Simulation summary

ordered Zr0.5Ti0.5Se2 (P2/m, no. 10), Bi(Se) (next to 2 Ti and 1 Zr), Bi doping level: 12.5%
functional: DFT (LDA)
N(E) within ~0.4 eV of E_F: 0.468 states/eV per atom

Hf3Zr2C4N (R-3m, no. 166), P(N), substitution level 1/4
functional: DFT (PBEsol)
N(E) within ~0.4 eV of E_F: 0.180 states/eV per atom

Nb14WRh (Cmmm)
functional: BEEF-vdW
N(E) within ~0.4 eV of E_F: 1.098 states/eV per atom

Ag7Al (P-1, no. 2), H(i)⁰, 24-atom supercell
functional: DFT (LDA)
N(E) within ~0.4 eV of E_F: 0.257 states/eV per atom

MnNiS4 (C2/m)
functional: rev-vdW-DF2
N(E) within ~0.4 eV of E_F: 0.462 states/eV per atom
spin polarisation in the vicinity of the Fermi level: -23.06 %
highest spin moment of any atom: 2.506 Bohr magnetons

ZnGa8Al2 (P4/mmm, no. 123), Va(Ga)⁰ (site 2 of 3), 33-atom supercell
functional: DFT (LDA)
N(E) within ~0.4 eV of E_F: 0.386 states/eV per atom

Ta4MoSe10 (Cm), Nb substituting for Ta (site 3 of 4), 1 in 12
functional: r²SCAN-L
N(E) within ~0.4 eV of E_F: 0.549 states/eV per atom

YPd2Zn4 (P4_2/mnm, no. 136), Va(Pd)⁰, 28-atom supercell
functional: DFT (PBEsol)
N(E) within ~0.4 eV of E_F: 0.393 states/eV per atom

ScAl2 (P63/mmc), Ta substituting for Sc, 1 in 12
functional: hybrid DFT (HSE06)
N(E) within ~0.4 eV of E_F: 0.415 states/eV per atom

MnPSe4 (C2/m, no. 12)
functional: r²SCAN+rVV10
N(E) within ~0.4 eV of E_F: 0.287 states/eV per atom
spin polarisation in the vicinity of the Fermi level: 13.51 %
highest spin moment of any atom: 3.122 Bohr magnetons

L12 CrPt3, Co(Cr), substitution level 1/8
functional: DFT (r2SCAN)
remark: doubtful
N(E) within ~0.4 eV of E_F: 1.108 states/eV per atom
total spin moment per cell: 23.73 Bohr magnetons

TaNbAgS4, Ag(Nb)⁰ in a sheet, 28-atom supercell
functional: optB88-vdW
N(E) within ~0.4 eV of E_F: 0.441 states/eV per atom

Ti2PdN (R-3m, no. 166)
functional: rev-vdW-DF2
remark: doubtful: the average over energy may be far from the value at the Fermi level itself, and can even change the other way
N(E) within ~0.4 eV of E_F: 0.677 states/eV per atom

AISe (R-3m, no. 166), Sn(In), substitution level 1/7
functional: hybrid DFT (HSE06)
N(E) within ~0.4 eV of E_F: 0.092 states/eV per atom

MgPt2Al (P4/mmm, no. 123)
functional: hybrid DFT (HSE06)
N(E) within ~0.4 eV of E_F: 0.223 states/eV per atom

BaPt4Pd8 (C2/m, no. 12), Va(Pd)⁰ (10-fold site), 26-atom supercell
functional: DFT (PBEsol)
N(E) within ~0.4 eV of E_F: 1.215 states/eV per atom